ilmenite-type ZnTiO3 in R-3, Cl on O's site by r²SCAN with HSE06 band edges (remark: further charges may be stable) => zero-phonon line for hole capture in charge state 0 3.85 eV, reorganisation energy λ for hole capture by a centre of charge 0 0.85 eV, average phonon energy for hole capture in charge state 0 66 meV, Huang–Rhys factor S (lower bound, hole capture, q = 0) 12.9, classical hole capture barrier (q = 0) 2.63 eV, luminescence band maximum for radiative capture of a hole by the defect with charge 0 3.00 eV